Calculated properties

According to hybrid DFT (HSE06), Cu substituting for B in cubic BAs (space group F-43m) (ground-state configuration in each charge state) (remark: the spin is unsure; it may have changed its form; not checked against measurements) has a Fermi level above EV at which the stable charge state changes between 0 and -1, for the lowest-energy defect orientation at -1% strain under uniaxial stress along [110] of 0.332 eV.